DFT results

Compound	Space group	System	Method	Energy of formation [eV per atom]	observed
monoclinic Br1 Cl1 Pt1	P21, no. 4	-	r2SCAN+rVV10	-0.42	-
BiReO4(TeO3)	P21	-	r2SCAN	-1.46	-
K2La2Ti3O10	I4/mmm	-	r2SCAN	-3.32	-
monoclinic Ba1 F6 Th1	Cm, no. 8	-	r2SCAN	-4.38	-
TiO2(B)	C2/m	-	r2SCAN	-3.33	TiO2 (phase not stated): formation enthalpy -944.7 kJ/mol, or -3.264 eV/atom (298 K)
rock salt BaO	-	-	r2SCAN	-2.76	formation enthalpy -553.5 kJ/mol (NaCl type, 298 K)
triclinic Li2 Ni1 O8 W2	P-1, no. 2	-	r2SCAN+U	-2.18	-
monoclinic Mg1 Na1 O6 Rb3 Te1	C2, no. 5	-	r2SCAN	-1.75	-
monoclinic I6 Li1 U1	C2, no. 5	-	r2SCAN+rVV10	-1.02	-
orthorhombic O1 Ti2 Zr1	Cmmm, no. 65	-	r2SCAN	-1.56	-
cubic Co4 Ge4 Na3	I-43m, no. 217	-	PBEsol	-0.16	-
trigonal Ir2 K3 Nd1 O9	P-3m1, no. 164	-	r2SCAN	-1.63	-
tetragonal F4 K1 La1	I41/amd, no. 141	-	r2SCANh	-4.05	-
tetragonal Au2 Ge1 La1 Zn1	I4mm, no. 107	-	r2SCAN	-0.65	-
π-Mg3FeAl9Si5	-	-	PBE	-0.12	-
monoclinic Fe9 Ge3 O16	Pm, no. 6	-	r2SCAN	-1.59	-
B1 LaTe	-	-	r2SCAN	-1.84	formation enthalpy -279.2 kJ/mol (298 K, Knudsen effusion mass spectrometry)
SrNpF6	P21/m	-	r2SCAN	-4.13	-
hexagonal Ba1 Hg1 Sn1	P63/mmc, no. 194	-	r2SCAN	-0.70	-
rhombohedral Eu1 S3 Te1	R3c, no. 161	-	r2SCAN+rVV10	-0.95	-
KMoF4	Immm	-	PBE	-2.54	-
hexagonal Co1 Ni2 Se3	P63/mcm, no. 193	-	r2SCAN	-0.29	-
Rb2ZrF6	P-3m1	-	r2SCAN	-3.69	-
RbFe2F7	Cm	-	r2SCAN+U	-2.43	-
KPrTe2	R-3m	-	r2SCAN	-1.69	-
cubic Al2 Cu1 Fe1	Fm-3m, no. 225	-	r2SCAN	-0.23	-
cubic Be1 F2	I4132, no. 214	-	r2SCAN	-3.40	Be1 F2 (quartz type, P3121): formation enthalpy -1026.8 kJ/mol (298 K)
tetragonal Be1 Li2 O4 Ti1	I-4, no. 82	-	r2SCAN	-2.82	-
orthorhombic Ge1 N1 Na1 O1	Pca21, no. 29	-	r2SCAN	-1.18	-
MnBr2	R-3m	-	r2SCAN+U+rVV10	-1.26	MnBr2 (hexagonal, P-3m1): formation enthalpy -384.9 kJ/mol (298 K)
orthorhombic B8 Ir3 Ta6 Y2	Immm, no. 71	no spin	PBE	-0.73	-
rhombohedral Br6 Na3 Sm1	R-3, no. 148	-	r2SCAN+rVV10	-1.92	-